Calculated properties

## clean Cu(100) surface versus an a-SiO2 surface with 4.1 OH groups per nm², initial uptake of tetrakis(ethylmethylamido)hafnium with no inhibitor, 10 Pa precursor partial pressure
transition-state theory on r2SCAN+rVV10 (no better than guessing on published processes) results
remark: this method missed its lab check on sticking probabilities; first steps on ideal surfaces, not a film's selectivity; one patch of a glass that a learned potential made; the slab has a lower form; this approach missed its lab check on selectivity; uptake on Cu(100) may be too high; uptake on SiO2 may be too high
base-10 logarithm of the uptake rate on Cu(100) relative to SiO2 at 350 °C: 0.0